NaCl-type BrLi by DFT (PBEsol) => theoretical density 3.650 g/cm3, average nearest-neighbour interatomic distance 2.703 Å, a-axis lattice constant 5.407 Å, avg. NN distance at the Br site (6 neighbors) 2.703 Å; vs measured: density = 3.46 g/cm³ (rock-salt), a = 5.49 Å (298 K)